According to MACE-MPA-0 (machine-learned potential), Tl3NbO4 (Imm2) has a bulk modulus K of 22 GPa.

At the PET-OMat-S (machine-learned potential) level, Mg4CuZn (I422) shows a bulk modulus K of 49 GPa.

According to SevenNet-0 (machine-learned potential), Ba2Mg3Ge (R-3m) has a bulk modulus K of 27 GPa.

According to PET-OMAD-S (machine-learned potential), Ca2Rh3Sb (R-3m) has a bulk modulus K of 115 GPa.

According to PBEsol, Sr4PtPd (C2/m) has a bulk modulus K of 19 GPa.

According to SevenNet-l3i5 (machine-learned potential), ordered In0.4Ga0.2Al0.4N (I-4m2) has a bulk modulus K of 156 GPa.

At the PBEsol level, ordered MgS0.8Se0.2 (I4/mmm) shows a bulk modulus K of 76 GPa.

According to HSE03, NbRh3In2 (P4/mmm) has a bulk modulus K of 187 GPa.

At the PET-OMat-S (machine-learned potential) level, Sc3AsS2 (P-3m1) shows a bulk modulus K of 94 GPa.

At the PBEsol level, Ca6SSe3Te2 (C2/m) shows a bulk modulus K of 48 GPa.

According to MACE-MPA-0 (machine-learned potential), W2TiCr3 (Amm2) has a bulk modulus K of 246 GPa.

At the MACE-MPA-0 (machine-learned potential) level, MgHgSn2As2P2 (C2) shows a bulk modulus K of 54 GPa.